Simulation summary

formula; system; functional; remark; result
vitreous AlN; one H2 molecule; r²SCAN+rVV10; "not checked against measurements; a learned potential made the glass; for the intact gas, which may also react with the glass"; "dissolution energy at the most favourable site (referenced to the free gas, negative for binding, 5-cell median) 0.58 eV; E_sol + ΔZPE (lowest-energy site, free-gas reference, negative if bound, median of 5 cells) 0.75 eV"
a-SiCN:H with 21 at.% H (modeled as Si46N32C26H28); one Kr atom; r²SCAN on r²SCAN+rVV10 geometries; "not checked against measurements; the glass is a bond-switching model; in some cells counted from a lower form of the glass"; dissolution energy at the most favourable site (referenced to the free gas, negative for binding, 5-cell median) 0.04 eV
OSG network (SiCOH) of composition Si27C18O45H54 with 1.5 silicon atoms per CH3 group; one Cl2 molecule; PBE0-D3(BJ) on r²SCAN+rVV10 geometries; "not checked against measurements; the glass is a bond-switching model; for the intact gas, which may also react with the glass"; dissolution energy at the most favourable site (referenced to the free gas, negative for binding, 5-cell median) -0.41 eV
vitreous SiO2; one CO2 molecule; rev-vdW-DF2 on r²SCAN+rVV10 geometries; "not checked against measurements; a learned potential made the glass"; dissolution energy at the most favourable site (referenced to the free gas, negative for binding, 5-cell median) -0.41 eV
vitreous Si3N4; one Ne atom; r²SCAN+rVV10; "not checked against measurements; a learned potential made the glass"; "dissolution energy at the most favourable site (referenced to the free gas, negative for binding, 5-cell median) 0.13 eV; E_sol + ΔZPE (lowest-energy site, free-gas reference, negative if bound, median of 5 cells) 0.16 eV"
vitreous Si4O5N2; one Xe atom; PBE0-D3(BJ) on r²SCAN+rVV10 geometries; "not checked against measurements; a learned potential made the glass"; dissolution energy at the most favourable site (referenced to the free gas, negative for binding, 5-cell median) 0.24 eV
amorphous SiOCN with 11% H (modelled as Si40O40N18C10H14); one H2O molecule; r²SCAN+rVV10; "not checked against measurements; the glass is a bond-switching model; for the intact gas, which may also react with the glass"; "dissolution energy at the most favourable site (referenced to the free gas, negative for binding, 5-cell median) -0.74 eV; E_sol + ΔZPE (lowest-energy site, free-gas reference, negative if bound, median of 5 cells) -0.65 eV"
fluorine-doped silicate glass (SiOF) with 7 at% F (Si36F8O68 supercell); one Ar atom; PBE0-D3(BJ) on r²SCAN+rVV10 geometries; "not checked against measurements; the glass is a bond-switching model"; dissolution energy at the most favourable site (referenced to the free gas, negative for binding, 5-cell median) -0.23 eV
hydrogenated amorphous carbon (a-C:H) with 36% H (modelled as C96H54); one Xe atom; PBE0-D3(BJ) on r²SCAN+rVV10 geometries; "not checked against measurements; the glass is a bond-switching model"; dissolution energy at the most favourable site (referenced to the free gas, negative for binding, 5-cell median) -0.25 eV
silicon-rich hydrogenated amorphous silicon nitride (SiN:H) with 13% H (modelled as Si52N56H16); one H2O molecule; r²SCAN+rVV10; "not checked against measurements; the glass is a bond-switching model; for the intact gas, which may also react with the glass"; "dissolution energy at the most favourable site (referenced to the free gas, negative for binding, 5-cell median) -0.62 eV; E_sol + ΔZPE (lowest-energy site, free-gas reference, negative if bound, median of 5 cells) -0.50 eV"
vitreous Si2N2O; one Ne atom; rev-vdW-DF2 on r²SCAN+rVV10 geometries; "not checked against measurements; a learned potential made the glass"; dissolution energy at the most favourable site (referenced to the free gas, negative for binding, 5-cell median) 0.01 eV
amorphous HfO2; one Ar atom; r²SCAN on r²SCAN+rVV10 geometries; "not checked against measurements; a learned potential made the glass"; dissolution energy at the most favourable site (referenced to the free gas, negative for binding, 5-cell median) 1.93 eV
vitreous ZrO2; one H2O molecule; rev-vdW-DF2 on r²SCAN+rVV10 geometries; "not checked against measurements; a learned potential made the glass; for the intact gas, which may also react with the glass"; dissolution energy at the most favourable site (referenced to the free gas, negative for binding, 5-cell median) -0.70 eV
Si28B6P4O75 model of BPSG with three B and two P for every 14 Si; one triplet O2 molecule; PBE0-D3(BJ) on r²SCAN+rVV10 geometries; "not checked against measurements; the glass is a bond-switching model; the search can miss sites where the gas takes an electron or reacts"; dissolution energy at the most favourable site (referenced to the free gas, negative for binding, 5-cell median) -0.17 eV